At the r2SCAN+rVV10 level, the reaction Hf-N + HCl → Hf-Cl + H-N of one molecule with one Hf-N bond in Hf2Si2O5N2 (amorphous) (at one 2.01 Å bond picked for a low transition state, with the attacked Hf bonded to 3 O and 2 N, and the leaving N to 4 Hf at angles of 96°, 103° and 151° to the bond, in the product) (remark: a learned potential made the glass; other bonds change too; the molecule falls apart with no barrier; the attacked bond doesn't fully break) shows a distance of the departing nitrogen atom from the attacked hafnium atom of 2.15 angstrom, a distance between the attacked Hf and the Cl of the molecule of 2.72 angstrom, a distance d(Cl–H) between the molecule's Cl and the H being transferred of 2.19 angstrom and a distance of the transferred hydrogen atom from the leaving nitrogen atom of 1.04 angstrom.